Computed values

compound & system & method & remark & log10 of the forward rate constant in s⁻¹ (200 °C, per site at unit coverages) & log10 of the forward rate constant in s⁻¹ (300 °C, per site at unit coverages) & log10 of the forward rate constant in s⁻¹ (400 °C, per site at unit coverages) & log10 of the backward rate constant in s⁻¹ (300 °C, per site at unit coverages) \\
\hline
the reaction Ru(hfac)* + H* → Ru* + Hhfac* on Ru(0001) & Hhfac: hexafluoroacetylacetone (enol), hfac: hexafluoroacetylacetonate & harmonic transition-state theory on RPBE//rev-vdW-DF2 & the saddle is only one stage's, and another may be higher; the barrier may be far too high, as the path may not begin at the reactant's lowest pose; DFT didn't follow the whole path & -5.0 & -1.6 & 0.7 & 0.9 \\
the reaction MoO(OH)F2* + H* → MoOF2* + H2O* on Mo(110) & - & harmonic transition-state theory on optB88-vdW//rev-vdW-DF2 & the same calculation in rev-vdW-DF2 missed its lab check on barriers; the saddle is only one stage's, and another may be higher; DFT didn't follow the whole path & -4.2 & -1.0 & 1.3 & 8.3 \\